| formula | space group | case | method | remark | result |
|---|---|---|---|---|---|
| Ti2N | No. 136 | titanium-site iron (Fe_Ti) | r2SCAN meta-GGA | not checked against measurements | solution energy (against bulk Fe and bulk Ti) 2.38 eV |
| TiSi2 | Fddd | Rh migration by the vacancy mechanism, starting from Rh on Si's site and a vacancy of Si, whose lowest pair has Rh moved to Ti's site, axes a < b < c | r2SCAN meta-GGA | not checked against measurements; activation energies built on it missed their lab check | migration barrier (in all three dimensions) 1.45 eV; top of the highest hop in which the guest moves (above the lowest guest-vacancy pair) 1.45 eV |
| reaction Ni(CH2CHCH2)Cp(g) + 3/2 (CH3)3CNH2(g) → Ni(s) + 25/6 CH3CHCH2(g) + 3/2 HCN(g) | - | - | r2SCAN+rVV10//rev-vdW-DF2 | this method missed its lab check, putting depositions too far uphill | electronic reaction energy 3.28 eV; reaction free energy with each gas at 1 bar (200 °C) 0.19 eV; reaction free energy with each gas at 1 bar (300 °C) -0.39 eV; reaction free energy with each gas at 1 bar (400 °C) -0.96 eV |
| hexagonal La2O3 | - | zirconium–aluminum defect pair (Zr_La–Al_La), charge +1, C1 but nearly Cs symmetry, atom: the defect's Al, with 4 O as neighbours | r2SCAN meta-GGA | - | on-site force constant (stiffest axis, with all other atoms held) 28.4 eV/Å²; on-site force constant (middle axis, with all other atoms held) 23.2 eV/Å²; on-site force constant (softest axis, with all other atoms held) 20.0 eV/Å² |
| corundum (Al2O3) | - | vacancy–carbon defect pair (V_Al–C_Al), most favourable atomic arrangement for each defect charge | HSE06 hybrid DFT | not checked against measurements | lowest principal value of the elastic dipole (positive if it expands the crystal) (charge -2, Fermi level at the valence band top) 9.1 eV; middle principal value of the elastic dipole (positive if it expands the crystal) (charge -2, Fermi level at the valence band top) 11.1 eV; highest principal value of the elastic dipole (positive if it expands the crystal) (charge -2, Fermi level at the valence band top) 11.1 eV |
| ordered Hf0.5Zr0.5O2 | No. 7 | tantalum–lanthanum defect pair (Ta_Hf–La_Zr), polar orthorhombic phase, Hf and Zr in alternate (001) planes, charge 0, atom: O with 1 Ta at 1.93 Å, 1 Zr at 2.13 Å and 1 La at 2.25 Å, 1.9 Å from the defect | HSE06 ΔSCF on r2SCAN geometries | such values missed their lab check | core-level O 1s binding-energy shift (relative to the same site in the perfect crystal) 0.11 eV; core-level O 1s binding-energy shift (relative to the mean over O's sites in the perfect crystal) -0.12 eV |
| cobalt (0001) surface, bare before adsorption, with 9.5 × 10¹⁴ Cl atoms/cm² adsorbed | - | 0.63 nm² supercell | RPBE//r2SCAN+rVV10 | r2SCAN+rVV10 missed its lab check on level shifts | work function 5.07 eV; change in work function from the unmodified surface 0.25 eV |
| amorphous Ga-Zn-O with Ga:Zn = 1:1 | - | O atom (bonded to 3 Ga; 3.79 Å from the defect) at an O vacancy (charge 0; the missing O was bonded to 1 Ga and 2 Zn; nearest metals Ga at 1.5 Å, Zn at 1.8 Å, Zn at 2.1 Å, Ga at 2.8 Å and Ga at 3.3 Å) | LAK on r2SCAN geometries | such values missed their lab check; a learned potential made the glass; the sign means little, as η is near 1 | quadrupole coupling C_Q of ¹⁷O -3.76 MHz |
| near-interface V_S–N defect in an a-HfO2/ML WS2 stack | - | within 1L WS2, 1.5 Å away from interface no. 1 | r2SCAN+rVV10 | one site in one model; not checked against measurements | binding energy (positive if bound) relative to a free N atom (charge 0 before and after) 6.28 eV; binding energy (positive if bound) relative to a free N atom (charge -1 before and after) 7.17 eV; binding energy (positive if bound) relative to a free N atom (Fermi level at the VBM of monolayer WS2) 6.28 eV; binding energy (positive if bound) relative to a free N atom (Fermi level at mid-gap of monolayer WS2) 6.68 eV; binding energy (positive if bound) relative to a free N atom (Fermi level at the CBM of monolayer WS2) 7.17 eV |
| hydroxylated (0001) surface of wurtzite ZnO with 5.6 bridging OH groups per nm² | - | Zn atom (in C2H5OZn; bonded to O, and to 2 O of the surface) of the adsorbed product of the step O-ZnEt* + H2O2 → O-Zn(OEt)* + H2O (earlier: ZnEt2 binds at O-H and loses Et as C2H6), adsorbate coverage of 0.92 per nm² | HSE06 ΔSCF on r2SCAN+rVV10 geometries | its lab check passed, but had no case like this; the slab has an unscreened polarization field; the slab's own field lowers the top's lines by roughly 0.2 eV against the substrate's; the product may have lower forms | core-level Zn 2p3/2 binding-energy shift (relative to the substrate's own line) 0.48 eV |
| TaN | P-62m | dissolved Ag, rich limits set by the pure elements or spontaneous vacancies, ignoring other compounds | r2SCAN meta-GGA | not checked against measurements; may not be converged with the cell's size; this route is in doubt | equilibrium activation energy of diffusion as an interstitial, from its most stable site (Ta-rich) 8.63 eV; equilibrium activation energy of diffusion as an interstitial, from its most stable site (N-rich) 11.33 eV |
| Rh bulk | Fm-3m | etch reaction Rh(s) + 3 Hacac(g) → Rh(acac)3(g) + 1.5 H2(g) | RPBE//r2SCAN+rVV10 | only r2SCAN+rVV10 has a lab check's verdict | overall reaction energy per atom removed 1.31 eV |
| HF-adsorbed a-HfO2 (15.1 HF/nm², initially bare surface) | - | 1.20 nm² supercell | r2SCAN+rVV10 | a rebuilt layer, which a real surface needn't reach; one patch of a glass that a learned potential made | mean length of the intact back bonds to O before the modification (lifted surface Hf bonded to 6 F of the added atoms) 2.194 Å; mean length of the intact back bonds to O after the modification (lifted surface Hf bonded to 6 F of the added atoms) 2.158 Å |
| amorphous Ga-Zn-O with Ga:Zn = 5:1 | - | O atom (neighbours Ga at 1.83 Å (which has 4 O), Ga at 1.91 Å (4 O), Zn at 2.00 Å (5 O); 2.59 Å from the defect) at an O vacancy (charge 0; the missing O was bonded to 3 Ga; nearest metals Ga at 1.5 Å, Ga at 1.8 Å, Ga at 2.4 Å, Zn at 3.2 Å and Ga at 3.5 Å), convolved with a 1 eV broadening function, energies calibrated on the observed peak of ZnO | LAK with a full core hole on r2SCAN geometries | such values missed their lab check; a learned potential made the glass | peak energy of the O K-edge absorption (5th of 5 peaks) 547.2 eV |
| amorphous oxide with a metal composition of In:Ga:Zn = 2:3:1 | - | Zn atom (bonded to 4 O; 1.75 Å from the defect) at an O vacancy with one H 4.2 Å away (charge -1; as H on metal; the missing O was bonded to 2 In and 2 Ga; the metals nearest to the vacant site are In at 1.6 Å, Zn at 1.8 Å, Ga at 1.9 Å, Ga at 3.1 Å and Ga at 3.6 Å) | HSE06 on r2SCAN geometries | such values missed their lab check; a learned potential made the glass; it may ionize in a larger cell; metals trap two of the electrons, and in HSE06 such forms are almost never as stable as charge +1 | quadrupole coupling C_Q of ⁶⁷Zn -15.6 MHz |
| α-cristobalite SiO2(101) with 4.9 NH2 per nm² | - | etch step (*O)SiF3 + HF(g) + H2O(g) → *OH + H2O(g) + SiF4(g) (HF breaking the last Si-O back bond, with H2O as the proton's relay; once the site has reacted with 2 HF), 1.63 nm² cell | RPBE//r2SCAN+rVV10 | r2SCAN+rVV10 missed its lab check on barriers; a better way to the gas may need less; a higher saddle may lie on the way; a lower path may exist; a proton is already shared or passed in the adsorbed state; the saddle covers only a later part of the step; the surface is metastable, as it has a lower form | overall barrier (largest rise from any state to a later one, desorption included) 1.41 eV |
| C_O + H near the interface of amorphous HfO2 on amorphous InGaZn4O7 | - | 6.2 Å from interface 1 on the amorphous InGaZn4O7 side | r2SCAN meta-GGA | one site in one model; one charge is only metastable; the glass itself may hold the carrier; includes a wider rearrangement of the stack; an unsure charge correction; the same calculation in HSE06 missed its lab check | transition level above valence band of amorphous InGaZn4O7 (+7/+5) 2.26 eV |
| reaction Si3H8* → SiH3SiH2* + SiH3* on Si-terminated tetragonal WSi2(112) precovered with 12.9 O per nm² | - | supercell area of 1.24 nm² | optB88-vdW//rev-vdW-DF2 | not checked against measurements; the surface itself rearranges; it may split as it lands; may include a further rebuilding of the surface | reaction energy (each species adsorbed separately) -0.02 eV |
| amorphous InGaZnO4 of low density (5.24 g/cm³) | - | O atom (neighbours Ga at 1.81 Å (which has 4 O), In at 2.06 Å (5 O), In at 2.11 Å (6 O); 2.13 Å from the defect) at an O vacancy (charge +2; the missing O was bonded to 1 In, 1 Ga and 1 Zn; nearest metals Ga at 2.4 Å, In at 2.5 Å, Zn at 2.6 Å, Ga at 2.8 Å and Zn at 3.3 Å) | r2SCAN meta-GGA | not checked against measurements; a learned potential made the glass; without the cell's charged background, about 0.2 eV higher per unit of positive charge; with the core hole its sign may differ | initial-state O 1s binding-energy shift (relative to its element's mean in the defect-free film) 0.57 eV; initial-state O 1s binding-energy shift (relative to the same atom without the defect) 0.47 eV |
| protonolysis reaction SiHCl(NH2)2(g) + NH3(g) → SiH(NH2)3(g) + HCl(g) | - | - | CCSD(T)//ωB97X-D3(BJ) | the same calculation in ωB97M-V missed its lab check on activation energies | transition-state enthalpy at 298 K (relative to the separated reactants, singlet path, step 2 of 2) 13.0 kJ/mol |
| amorphous In-Ga-O with In:Ga = 1:2 | - | O atom (bonded to 3 Ga; 3.98 Å from the defect) at interstitial H (charge -1; as a hydroxyl; nearest metals Ga at 2.5 Å, Ga at 2.5 Å, Ga at 2.5 Å, Ga at 2.6 Å and In at 2.8 Å) | LAK on r2SCAN geometries | such values missed their lab check; a learned potential made the glass; metals trap two of the electrons, and in HSE06 such forms are almost never as stable as charge +1; includes a lasting rearrangement of the glass | quadrupole coupling C_Q of ¹⁷O 4.60 MHz |
| RuTi | No. 221 | ruthenium-site zinc (Zn_Ru) | r2SCAN meta-GGA | not checked against measurements | solution energy (against bulk Zn and bulk Ru) 1.48 eV |
| bare (111) facet of bixbyite-structured In2O3 | - | ligand transfer O* + TaF5 → O-TaF4* + F*, which hands F to a top In atom (originally bonded to 5 O), 1.78 nm² supercell | r2SCAN+rVV10 | not checked against measurements; the ligand ends on another atom | reaction energy (from the separated reactants to the product) -2.31 eV |
| β-Si3N4(10-10) surface bearing 4.5 NH2 and 4.5 NH per nm², with adsorbed O2 | - | not dissociated, surface concentration 0.76E14 cm-2 | r2SCAN+rVV10 | at best metastable, as a reacted form is lower in r2SCAN+rVV10 | net Bader charge on the adsorbate -0.02 e; vacuum level shift on adsorption 0.00 eV; magnitude of the adsorbate's Hirshfeld spin moment 1.97 μB |
| reaction AlH3(N(CH3)3)* → AlH3* + N(CH3)3* on Al/Sc-terminated Al3Sc(111) precovered with 2.5 Me-amd per nm² | - | 2.03 nm² cell, Me-amd: N,N'-dimethylacetamidinate | optB88-vdW//rev-vdW-DF2 | the same calculation in rev-vdW-DF2 missed its lab check on clean surfaces' barriers; the layer rearranges into a higher form than its reference, and a lower one may exist; it may split as it lands; only an estimate, as no saddle converged | activation barrier from the adsorbed reactant 0.55 eV |
| W/o-Hf0.5Zr0.5O2/W stack in short circuit ((001)-oriented Pca2_1 film, (110)-oriented metal) | - | 8-cation-layer monodomain film, cation-ordered, sharp interfaces, bcc W electrodes strained to the film lattice, 1/2 excess N per terminal cation at the top interface, P referenced to cubic fluorite and directed toward the top electrode | PBEsol on r2SCAN+rVV10 geometries | not checked against measurements | out-of-plane electric field in the film (negative if it opposes the polarization) 2.2 MV/cm |
| P42/nmc HfO2 with S replacing 6.25% of the anions | - | fully relaxed Hf32O60S4 supercell | r2SCAN meta-GGA | not checked against measurements; the tetragonal cell is distorted, and is tetragonal only on average | mean optical permittivity 4.97 |
| Si2N2O | No. 36 | oxygen–nitrogen defect pair (O_N–N_O), charge +1, spin 1/2, about C1 symmetry, nucleus: N with 3 Si at 1.69 to 1.74 Å, 2.78 Å from the atom with the most spin | HSE06 hybrid DFT | - | principal ¹⁴N hyperfine value (smallest in size) -0.60 MHz; principal ¹⁴N hyperfine value (middle in size) -0.72 MHz; principal ¹⁴N hyperfine value (largest in size) 5.02 MHz; core-polarization part of the isotropic ¹⁴N hyperfine coupling -1.72 MHz |
| amorphous Al2O3 on amorphous SiO2 | - | Al atom (bonded to 3 O at 1.67 to 1.78 Å and 1 F at 1.76 Å; bonded to the added F; 1.2 Å into the amorphous Al2O3 from the interface) at an O vacancy with added 2 F (charge 0; 1.8 Å into the amorphous Al2O3 from the interface) in a stack | HSE06 ΔSCF | atoms' shifts narrowly missed their lab check; one small model of the interface; includes a wider rearrangement of the stack; the frozen core made Al's shifts 12% off in test molecules | core-level Al 2p binding-energy shift (relative to the same atom without the defect) 0.58 eV |
| phosphosilicate glass with one P to eight Si (modelled as Si32P4O74) | - | reaction Si-O + CH3OH → Si-OCH3 + H-O of one molecule with one Si-O bond, mean over 3 typical bonds | PBE0-D3(BJ) on r2SCAN+rVV10 geometries | the same calculation in r2SCAN+rVV10 missed its lab check on reaction energies; the glass is a bond-switching model | reaction energy (from the free gas and the empty glass, negative if favourable) 0.74 eV |
| W-O hydrolysis step in acidic wet etching of WO3 (modeled by the WO2(OH)-OWO2OH cluster) with aqueous H3O⁺ | - | 1 M etchant, +4 explicit H2O, hydrolytic cleavage | ωB97M-V/C-PCM//B3LYP-D4 | this method missed its lab check; the vibrations don't confirm a saddle; includes the metal's uptake of water; the metal may hold too few waters; forms with a further bridge, which can be much lower, were left out | Gibbs energy of the transition state relative to the separated reactants (W-O breaks, 25 °C) -14.2 kJ/mol |
| anatase TiO2 with 1 Gd for Ti and 1 interstitial H in 16 formula units | - | lowest arrangement found, stress-free, space group P1, the ideal anatase cell's axes a ≤ b | DFT-LDA | not checked against measurements; functionals disagree on whether it's polar; includes local shifts around the defects | mean polar displacement of Ti along a 0.007 Å; mean polar displacement of Ti along b 0.001 Å; mean polar displacement of Ti along c 0.005 Å |